Calculated properties

Mo2RhAg in Pmmm / PET-OMat-S (machine-learned potential) (remark: without LO-TO splitting) / highest optical phonon frequency at Γ 212 cm^-1
LiHg2AlSe4 in I-4 / DFT-PBEsol / E_form -0.63 eV/atom
ordered CdS0.5Te0.5 in Pmn21, at 1 gigapascals / r²SCAN+D3(BJ)+SOC / average volume per atom 28.8 Å³/atom
Sr2Si3Al in P-6m2 / hybrid DFT (HSE06) / average volume per atom 23.7 Å³/atom
Ga2TeS5 in P1 / DFT (r2SCAN) / E_form -0.47 eV/atom
PbLaAgSeTe2 in Cmcm / DFT-PBEsol / average volume per atom 28.8 Å³/atom
Tl2HgSiSe4 in I-42m, ε_biax = +1.5% in the (100) plane / DFT-PBEsol / min. optical phonon freq. at Γ (imag. as negative) 22.36 cm^-1
MgLaNi2Ge2 in P-3m1 / LAK / average volume per atom 18.3 Å³/atom